crystal  space group  method  result
La$_3$Mg$_7$Ag$_2$  R$\bar{3}$m  DFT-r2SCAN  unscreened plasma energy of free electrons 3.31 eV; least unscreened plasma energy over polarisations 3.18 eV; lowest plasmon 9.77 eV; plasmonic quality −ε1/ε2 at 633 nm 0.72; sunlight absorbed by an opaque piece 32 %; daylight through a 10 nm film 30 %
Rh$_5$Pt$_3$  P4/mmm  DFT-r2SCAN  colour CIELAB (L*) 92; colour CIELAB (a*) -1; colour CIELAB (b*) 3; colour CIELAB (C*) 3
Cs$_4$Y$_3$NpTe$_8$  R$\bar{3}$m  r2SCAN+rVV10  magnetisation 0.074 T
Nb14IrGa  Cmmm  DFT-r2SCAN  nearest neighbours (Nb–Ir) 2.77 Å; nearest neighbours (Nb–Nb) 2.78 Å; nearest neighbours (Nb–Ga) 2.83 Å